Computed values

With DFT-r2SCAN, we obtain for the screw-type threading dislocation in indium mononitride (space group No. 186) (Burgers vector [0001], line along [0001], core structure: double 6 ring, with its middle columns unbonded, dipole array with cores 21 Å apart) (remark: not checked against measurements) a prelogarithmic elastic factor of 0.824 eV/Å and an excess volume per unit length of -0.6 Å³/Å.